Computed values

## gaseous P(NH2), name: amidophosphorus
G0W0@ωB97X-D3(BJ)//ωB97X-D3(BJ) results
remark: not checked against measurements; a ground state's spin is unsure
binding energy of occupied level 7 counted down from the HOMO, degenerate levels counted once: 17.6 eV
binding energy of occupied level 8 counted down from the HOMO, degenerate levels counted once: 18.4 eV
binding energy of occupied level 9 counted down from the HOMO, degenerate levels counted once: 19.4 eV
binding energy of occupied level 10 counted down from the HOMO, degenerate levels counted once: 27.8 eV

## gaseous OsS2, name: osmium disulfide
G0W0@ωB97X-D3(BJ)//ωB97X-D3(BJ) results
remark: not checked against measurements
binding energy of occupied level 7 counted down from the HOMO, degenerate levels counted once: 10.7 eV
binding energy of occupied level 8 counted down from the HOMO, degenerate levels counted once: 11.4 eV
binding energy of occupied level 9 counted down from the HOMO, degenerate levels counted once: 11.6 eV
binding energy of occupied level 10 counted down from the HOMO, degenerate levels counted once: 11.8 eV
binding energy of occupied level 11 counted down from the HOMO, degenerate levels counted once: 12.2 eV
binding energy of occupied level 12 counted down from the HOMO, degenerate levels counted once: 12.2 eV

## gaseous W(NH2)2, name: diamidotungsten
G0W0@ωB97X-D3(BJ)//ωB97X-D3(BJ) results
remark: not checked against measurements; a ground state's spin is unsure
binding energy of occupied level 7 counted down from the HOMO, degenerate levels counted once: 10.0 eV
binding energy of occupied level 8 counted down from the HOMO, degenerate levels counted once: 12.4 eV
binding energy of occupied level 9 counted down from the HOMO, degenerate levels counted once: 14.1 eV
binding energy of occupied level 10 counted down from the HOMO, degenerate levels counted once: 14.4 eV
binding energy of occupied level 11 counted down from the HOMO, degenerate levels counted once: 16.0 eV
binding energy of occupied level 12 counted down from the HOMO, degenerate levels counted once: 25.7 eV

## gaseous GeH3(NHtBu), name: (tert-butylamino)germane
G0W0@ωB97X-D3(BJ)//ωB97X-D3(BJ) results
binding energy of occupied level 7 counted down from the HOMO, degenerate levels counted once: 13.2 eV
binding energy of occupied level 8 counted down from the HOMO, degenerate levels counted once: 13.3 eV
binding energy of occupied level 9 counted down from the HOMO, degenerate levels counted once: 14.0 eV
binding energy of occupied level 10 counted down from the HOMO, degenerate levels counted once: 14.3 eV
binding energy of occupied level 11 counted down from the HOMO, degenerate levels counted once: 15.3 eV
binding energy of occupied level 12 counted down from the HOMO, degenerate levels counted once: 16.1 eV

## gaseous Ge(NMe2)3, name: tris(dimethylamido)germanium
G0W0@ωB97X-D3(BJ)//ωB97X-D3(BJ) results
remark: not checked against measurements
binding energy of occupied level 7 counted down from the HOMO, degenerate levels counted once: 12.9 eV
binding energy of occupied level 8 counted down from the HOMO, degenerate levels counted once: 13.7 eV
binding energy of occupied level 9 counted down from the HOMO, degenerate levels counted once: 14.8 eV
binding energy of occupied level 10 counted down from the HOMO, degenerate levels counted once: 15.2 eV
binding energy of occupied level 11 counted down from the HOMO, degenerate levels counted once: 15.8 eV
binding energy of occupied level 12 counted down from the HOMO, degenerate levels counted once: 17.2 eV

## gaseous AsH(NEt2)2, name: bis(diethylamino)arsine
G0W0@ωB97X-D3(BJ)//ωB97X-D3(BJ) results
binding energy of occupied level 7 counted down from the HOMO, degenerate levels counted once: 12.6 eV
binding energy of occupied level 8 counted down from the HOMO, degenerate levels counted once: 12.6 eV
binding energy of occupied level 9 counted down from the HOMO, degenerate levels counted once: 13.1 eV
binding energy of occupied level 10 counted down from the HOMO, degenerate levels counted once: 13.4 eV
binding energy of occupied level 11 counted down from the HOMO, degenerate levels counted once: 14.2 eV
binding energy of occupied level 12 counted down from the HOMO, degenerate levels counted once: 14.4 eV

## gaseous TiCl3(NEtMe), name: trichloro(ethylmethylamido)titanium
G0W0@ωB97X-D3(BJ)//ωB97X-D3(BJ) results
remark: not checked against measurements
binding energy of occupied level 7 counted down from the HOMO, degenerate levels counted once: 13.2 eV
binding energy of occupied level 8 counted down from the HOMO, degenerate levels counted once: 13.4 eV
binding energy of occupied level 9 counted down from the HOMO, degenerate levels counted once: 13.9 eV
binding energy of occupied level 10 counted down from the HOMO, degenerate levels counted once: 14.7 eV
binding energy of occupied level 11 counted down from the HOMO, degenerate levels counted once: 15.0 eV
binding energy of occupied level 12 counted down from the HOMO, degenerate levels counted once: 15.7 eV

## gaseous W(PF3)4, name: tetrakis(trifluorophosphine)tungsten
G0W0@ωB97X-D3(BJ)//ωB97X-D3(BJ) results
remark: not checked against measurements
binding energy of occupied level 7 counted down from the HOMO, degenerate levels counted once: 15.3 eV
binding energy of occupied level 8 counted down from the HOMO, degenerate levels counted once: 15.7 eV
binding energy of occupied level 9 counted down from the HOMO, degenerate levels counted once: 16.0 eV
binding energy of occupied level 10 counted down from the HOMO, degenerate levels counted once: 16.5 eV
binding energy of occupied level 11 counted down from the HOMO, degenerate levels counted once: 17.0 eV
binding energy of occupied level 12 counted down from the HOMO, degenerate levels counted once: 17.6 eV

## gaseous RuBr2(CO)2, name: dibromodicarbonylruthenium
G0W0@ωB97X-D3(BJ)//ωB97X-D3(BJ) results
remark: not checked against measurements
binding energy of occupied level 7 counted down from the HOMO, degenerate levels counted once: 12.8 eV
binding energy of occupied level 8 counted down from the HOMO, degenerate levels counted once: 16.9 eV
binding energy of occupied level 9 counted down from the HOMO, degenerate levels counted once: 17.2 eV
binding energy of occupied level 10 counted down from the HOMO, degenerate levels counted once: 17.4 eV
binding energy of occupied level 11 counted down from the HOMO, degenerate levels counted once: 17.7 eV
binding energy of occupied level 12 counted down from the HOMO, degenerate levels counted once: 20.2 eV

## gaseous GeMe3Et, name: ethyltrimethylgermane
G0W0@ωB97X-D3(BJ)//ωB97X-D3(BJ) results
binding energy of occupied level 7 counted down from the HOMO, degenerate levels counted once: 14.2 eV
binding energy of occupied level 8 counted down from the HOMO, degenerate levels counted once: 14.6 eV
binding energy of occupied level 9 counted down from the HOMO, degenerate levels counted once: 15.2 eV
binding energy of occupied level 10 counted down from the HOMO, degenerate levels counted once: 16.1 eV

## gaseous TaF5(PH3), name: pentafluoro(phosphine)tantalum
G0W0@ωB97X-D3(BJ)//ωB97X-D3(BJ) results
remark: not checked against measurements
binding energy of occupied level 7 counted down from the HOMO, degenerate levels counted once: 16.7 eV
binding energy of occupied level 8 counted down from the HOMO, degenerate levels counted once: 17.0 eV
binding energy of occupied level 9 counted down from the HOMO, degenerate levels counted once: 17.3 eV
binding energy of occupied level 10 counted down from the HOMO, degenerate levels counted once: 22.8 eV
binding energy of occupied level 11 counted down from the HOMO, degenerate levels counted once: 35.7 eV
binding energy of occupied level 12 counted down from the HOMO, degenerate levels counted once: 36.6 eV

## gaseous AlCl(NHtBu), name: (tert-butylamido)chloroaluminium
G0W0@ωB97X-D3(BJ)//ωB97X-D3(BJ) results
remark: not checked against measurements
binding energy of occupied level 7 counted down from the HOMO, degenerate levels counted once: 12.7 eV
binding energy of occupied level 8 counted down from the HOMO, degenerate levels counted once: 13.4 eV
binding energy of occupied level 9 counted down from the HOMO, degenerate levels counted once: 13.5 eV
binding energy of occupied level 10 counted down from the HOMO, degenerate levels counted once: 13.8 eV
binding energy of occupied level 11 counted down from the HOMO, degenerate levels counted once: 14.1 eV
binding energy of occupied level 12 counted down from the HOMO, degenerate levels counted once: 14.7 eV

## gaseous CrMe2, name: dimethylchromium
G0W0@ωB97X-D3(BJ)//ωB97X-D3(BJ) results
remark: not checked against measurements
binding energy of occupied level 7 counted down from the HOMO, degenerate levels counted once: 10.1 eV
binding energy of occupied level 8 counted down from the HOMO, degenerate levels counted once: 13.3 eV
binding energy of occupied level 9 counted down from the HOMO, degenerate levels counted once: 13.4 eV
binding energy of occupied level 10 counted down from the HOMO, degenerate levels counted once: 21.1 eV

## gaseous WOBr4, name: tetrabromooxotungsten
G0W0@ωB97X-D3(BJ)//ωB97X-D3(BJ) results
remark: not checked against measurements
binding energy of occupied level 7 counted down from the HOMO, degenerate levels counted once: 13.8 eV
binding energy of occupied level 8 counted down from the HOMO, degenerate levels counted once: 14.3 eV
binding energy of occupied level 9 counted down from the HOMO, degenerate levels counted once: 15.0 eV
binding energy of occupied level 10 counted down from the HOMO, degenerate levels counted once: 15.1 eV
binding energy of occupied level 11 counted down from the HOMO, degenerate levels counted once: 24.2 eV
binding energy of occupied level 12 counted down from the HOMO, degenerate levels counted once: 24.8 eV

## gaseous RuO2Cl2, name: dichlorodioxoruthenium
G0W0@ωB97X-D3(BJ)//ωB97X-D3(BJ) results
remark: not checked against measurements
binding energy of occupied level 7 counted down from the HOMO, degenerate levels counted once: 13.8 eV
binding energy of occupied level 8 counted down from the HOMO, degenerate levels counted once: 15.3 eV
binding energy of occupied level 9 counted down from the HOMO, degenerate levels counted once: 15.4 eV
binding energy of occupied level 10 counted down from the HOMO, degenerate levels counted once: 16.6 eV
binding energy of occupied level 11 counted down from the HOMO, degenerate levels counted once: 16.8 eV
binding energy of occupied level 12 counted down from the HOMO, degenerate levels counted once: 17.2 eV

## gaseous MoI3, name: molybdenum triiodide
G0W0@ωB97X-D3(BJ)//ωB97X-D3(BJ) results
remark: not checked against measurements
binding energy of occupied level 7 counted down from the HOMO, degenerate levels counted once: 11.3 eV
binding energy of occupied level 8 counted down from the HOMO, degenerate levels counted once: 11.3 eV
binding energy of occupied level 9 counted down from the HOMO, degenerate levels counted once: 11.8 eV
binding energy of occupied level 10 counted down from the HOMO, degenerate levels counted once: 11.9 eV
binding energy of occupied level 11 counted down from the HOMO, degenerate levels counted once: 12.2 eV
binding energy of occupied level 12 counted down from the HOMO, degenerate levels counted once: 21.1 eV